| Compound | Symmetry | Case | Theory | Remark | Result |
|---|---|---|---|---|---|
| C | Fd-3m | In on C's site, charge 0, spin 1/2, about C3v symmetry, nucleus: In with 12 C at 1.89 to 2.61 Å, part of the defect, 1.95 Å from the atom with the most spin | r2SCAN on HSE06 geometries | the isotropic part lacks core polarization | ¹¹⁵In isotropic hyperfine constant -321 MHz; anisotropic ¹¹⁵In hyperfine interaction constant b (A∥ = a + 2b) 137 MHz |
| a-InGaZnO (In:Ga:Zn = 3:1:1) | - | O atom (bonded to 2 In and 2 Zn; 3.37 Å from the defect) at interstitial H (charge +1; as a hydroxyl; nearest metals Ga at 2.4 Å, Zn at 2.4 Å, Zn at 2.7 Å, In at 3.0 Å and In at 3.2 Å) | HSE06 on r2SCAN geometries | such values missed their lab check; a learned potential made the glass | ¹⁷O NMR quadrupolar coupling parameter C_Q 1.55 MHz |
| gas-phase reaction MoH2Cp2 + HOSiH2OSiH2OH → MoH(OSiH2OSiH2OH)Cp2 + H2 | - | path: direct proton transfer from the second OH; second reactant: a molecular model of a pair of neighbouring silanols; surface modeled: silica | r2SCAN-D4//ωB97X-D3(BJ) | not checked against measurements | 298 K activation enthalpy for the singlet channel measured from the separated-reactant asymptote 140.0 kJ/mol |
| bare m-ZrO2(-111) surface | - | ordered monolayer of the carboxylic acid C13H23F3O2 (R-COOH → RCOO* + H*, R = 12,12,12-trifluorododecyl, H* on a surface anion), 4.51 molecules per square nanometre, with 2 in the computational cell | rev-vdW-DF2 | this kind of calculation missed its lab check | adlayer thickness from the outermost atom of the uncoated surface to that of the adsorbates, disregarding hydrogen 14.6 angstrom |
| In2O3 (amorphous) | - | In atom (neighbours O at 2.11, 2.11, 2.12, 2.18 and 2.19 Å; nearest metal In at 3.24 Å; 2.35 Å from the defect) at an O vacancy (charge +2; the missing O was bonded to 3 In; nearest metals In at 2.2 Å, In at 2.3 Å, In at 2.4 Å, In at 3.1 Å and In at 3.2 Å) | LAK ΔSCF on r2SCAN geometries | not checked against measurements; a learned potential made the glass; without the cell's charged background, about 0.2 eV higher per unit of positive charge | In 3d BE shift vs. mean In BE of the defect-free film 0.39 eV |
| cleavage of SiH3Cl* into SiH3* + Cl* on a CoSi2(111) slab terminated by Si and pre-covered by 1.3 diisopropylacetamidinate per nm² | - | 1.49 nm² cell, iPr-amd: N,N'-diisopropylacetamidinate | r2SCAN+rVV10//rev-vdW-DF2 | the same calculation in rev-vdW-DF2 missed its lab check on clean surfaces' barriers; the clean surface's cell may differ in width; it binds differently on the clean surface | transition-state destabilisation relative to the clean surface, both energies referenced to the gas (positive = less stable) -0.10 eV |
| wurtzite GaN | P63mc | Ca on Ga's site next to Mn on Ga's site, charge +1, spin 1, about Cs symmetry, nucleus: Ga with 4 N at 1.88 to 2.08 Å, 3.31 Å from the atom with the most spin, mean of 2 alike | DD-PBE0 on HSE06 geometries | the isotropic part lacks core polarization | A_iso(⁶⁹Ga) 22.1 MHz; axial hyperfine coupling constant b of ⁶⁹Ga (with A∥ = a + 2b) 1.45 MHz |
| the intermediate in the aqueous cleavage of the Ta-O bond of TaO(OH)2-OTaO(OH)2 (a cluster model of Ta2O5) by HBr | - | 3 further explicit waters, etchant at 1 mol/L, its parts already together, a path on which the metal first binds the new group; at this point: with the bond whole and a new group other than water on the metal | B3LYP-D4/C-PCM | - | ∠(new ligand–central atom–leaving group) 89 deg |